Simulation summary

Q: What does MS-B86bl give for a neutral missing O atom (next to 2 H) in monoclinic H2NiSeO5 in C2/c, No. 15 (36-atom host supercell, chemical potentials taken from the elemental phases) (remark: doubtful: it includes the strain energy of another functional's geometry)?
A: The E_f is 3.56 eV.

Task: estimate the r²SCAN+SOC result for a neutral Y antisite on the Pd site (site 3 of 4) in tetragonal YTi2Pd9 in P4/mmm, No. 123 (24-atom host supercell, chemical potentials taken from the elemental phases) (remark: doubtful: it includes the strain energy of another functional's geometry).
Answer: E_f 2.08 eV

Task: estimate the r²SCAN+rVV10 result for a neutral Se antisite on the Cr site (site 1 of 3) in monoclinic TlCr5Se8 in C2/m, No. 12 (28-atom host supercell, chemical potentials taken from the elemental phases) (remark: doubtful: it includes the strain energy of another functional's geometry).
Answer: E_f 3.48 eV

Q: What does MACE-MPA-0 (machine-learned potential) give for a neutral Sn antisite on the Zn site in monoclinic BaSnZnSb2 in Cc, No. 9 (30-atom host supercell, chemical potentials taken from the elemental phases)?
A: The E_f is 0.33 eV.